Calculations on the point defect Al_Zn in zinc telluride (ZnTe) with HSE06 yield a distance from the Al atom to its nearest neighbour, Te (charge +1) of 2.63 Å, a displacement of the Al atom from the lattice site (charge +1) of 0.00 Å, a distance from the Al atom to its nearest neighbour, Te (charge -1) of 2.79 Å and a displacement of the Al atom from the lattice site (charge -1) of 1.98 Å.